When the loss of one O atom from adsorbed CO2 to the Rh(211) surface, leaving CO* and O*, at an oxygen precoverage of 15.0 atoms per nm² (supercell area of 1.07 nm²) is calculated with rev-vdW-DF2 (remark: the barrier may be too high, as the path starts above the reactants' lowest state; the layer rearranges into a higher form than its reference, and a lower one may exist; the search may have missed a lower arrangement of the layer), the C-O bond length in the transition state (breaking bond) is 1.55 Å, the magnitude of the TS imaginary frequency with the slab atoms held fixed is 282 cm⁻¹, the total net Bader charge of the adsorbed species in the TS geometry is -0.68 e and the ΔZPE‡ (forward) is -0.06 eV. When COOH(ads) → CO(ads) + OH(ads) on mixed-terminated (Al/Co) CoAl(110) is calculated with rev-vdW-DF2, the C-O bond length in the transition state (breaking bond) is 1.72 Å, the magnitude of the TS imaginary frequency with the slab atoms held fixed is 261 cm⁻¹, the total net Bader charge of the adsorbed species in the TS geometry is -1.12 e and the ΔZPE‡ (forward) is -0.08 eV. We ran rev-vdW-DF2 on COOH(a) → CO(a) + OH(a) on the cobalt (0001) surface (remark: the saddle is mainly another motion than the bond's breaking) and found that its C-O bond length in the transition state (breaking bond) is 1.50 Å, its magnitude of the TS imaginary frequency with the slab atoms held fixed is 55 cm⁻¹, its total net Bader charge of the adsorbed species in the TS geometry is -0.48 e and its ΔZPE‡ (forward) is -0.05 eV. We ran rev-vdW-DF2 on *HCOO → *HCO + *O over Mo(110) and found that its C-O bond length in the transition state (breaking bond) is 1.60 Å, its magnitude of the TS imaginary frequency with the slab atoms held fixed is 213 cm⁻¹, its total net Bader charge of the adsorbed species in the TS geometry is -1.41 e and its ΔZPE‡ (forward) is -0.05 eV. When the reaction CO* → C* + O* on Si-terminated C54-TiSi2(111) precovered with 13.2 Si per nm² (supercell area of 1.36 nm²) is calculated with rev-vdW-DF2 (remark: the surface itself rearranges; the search may have missed a lower arrangement of the layer), the C-O bond length in the transition state (breaking bond) is 1.94 Å, the magnitude of the TS imaginary frequency with the slab atoms held fixed is 403 cm⁻¹, the total net Bader charge of the adsorbed species in the TS geometry is -3.18 e and the ΔZPE‡ (forward) is -0.03 eV. When the fragmentation of adsorbed COOH into CO and OH adspecies on Si-terminated t-MoSi2(112) is calculated with rev-vdW-DF2, the C-O bond length in the transition state (breaking bond) is 1.67 Å, the magnitude of the TS imaginary frequency with the slab atoms held fixed is 239 cm⁻¹, the total net Bader charge of the adsorbed species in the TS geometry is -0.88 e and the ΔZPE‡ (forward) is -0.06 eV. When *CH3CO → *CH3C + *O over W(110) is calculated with rev-vdW-DF2, the C-O bond length in the transition state (breaking bond) is 1.78 Å, the magnitude of the TS imaginary frequency with the slab atoms held fixed is 390 cm⁻¹, the total net Bader charge of the adsorbed species in the TS geometry is -1.38 e and the ΔZPE‡ (forward) is -0.04 eV. We ran rev-vdW-DF2 on *CH2C(O)CH2O → *CH2C(CH2)O + *O over Cu(111) and found that its C-O bond length in the transition state (breaking bond) is 2.38 Å, its magnitude of the TS imaginary frequency with the slab atoms held fixed is 108 cm⁻¹, its total net Bader charge of the adsorbed species in the TS geometry is -1.41 e and its ΔZPE‡ (forward) is -0.09 eV. We ran rev-vdW-DF2 on the reaction CCHC(C)O* → CCHCC* + O* on Ru(10-11) and found that its C-O bond length in the transition state (breaking bond) is 2.01 Å, its magnitude of the TS imaginary frequency with the slab atoms held fixed is 431 cm⁻¹, its total net Bader charge of the adsorbed species in the TS geometry is -1.75 e and its ΔZPE‡ (forward) is -0.07 eV. We ran rev-vdW-DF2 on the fragmentation of adsorbed CH2OH into CH2 and OH adspecies on Si-terminated t-WSi2(112) and found that its C-O bond length in the transition state (breaking bond) is 1.85 Å, its magnitude of the TS imaginary frequency with the slab atoms held fixed is 478 cm⁻¹, its total net Bader charge of the adsorbed species in the TS geometry is -1.01 e and its ΔZPE‡ (forward) is -0.06 eV. We ran rev-vdW-DF2 on loss of a C atom from COH* to the Al/Ir-terminated IrAl(110) surface, leaving OH* + C* and found that its C-O bond length in the transition state (breaking bond) is 1.92 Å, its magnitude of the TS imaginary frequency with the slab atoms held fixed is 219 cm⁻¹, its total net Bader charge of the adsorbed species in the TS geometry is -1.05 e and its ΔZPE‡ (forward) is -0.06 eV. When the reaction CHOH* → CH* + OH* on Al-terminated Al3Ti(110) is calculated with rev-vdW-DF2, the C-O bond length in the transition state (breaking bond) is 1.73 Å, the magnitude of the TS imaginary frequency with the slab atoms held fixed is 247 cm⁻¹, the total net Bader charge of the adsorbed species in the TS geometry is -1.61 e and the ΔZPE‡ (forward) is -0.03 eV.